Within PBEsol, Ta2Mo3IrAl2 (P4mm) is found to have a compression modulus of 223 GPa.

Within PBEsol, Ti3C2Ga (P63/mmc) is found to have a compression modulus of 173 GPa.

Ag2C3CuN3S2Se (Cm, #8) was studied in SevenNet-0 (machine-learned potential), where its compression modulus equals 22 GPa.

Ca4CdTe5 (I4/mmm) was studied in PBEsol, where its compression modulus equals 43 GPa.

Br7Ca2Cl (P1, #1) was studied in PET-MAD-S 1.6 (machine-learned potential), where its compression modulus equals 17 GPa.

Within HSE06, AlNi2Ru3 (P3m1, #156) is found to have a compression modulus of 250 GPa.

Within PET-OMat-S (machine-learned potential), GeNiZr (P6_3mc, #186) is found to have a compression modulus of 140 GPa.

Mg3CuAl3Si2 (P-62m) was studied in PBEsol, where its compression modulus equals 80 GPa.